DFT results

an As vacancy near the interface of pseudomorphic In0.5Ga0.5As on InP(001), 3.7 Å into the In0.5Ga0.5As from interface 1, at a site bonded to 2 Ga + 2 In; r2SCAN meta-GGA (remark: one site in one model; one charge is only metastable; the defect moves or rebonds away from this site; not converged with the cell's size; the same calculation in HSE06 missed its lab check); thermodynamic charge transition level ε(-1/-3) referenced to the In0.5Ga0.5As valence band maximum: 0.80 eV; thermodynamic charge transition level ε(-2/-3) referenced to the In0.5Ga0.5As valence band maximum: 0.72 eV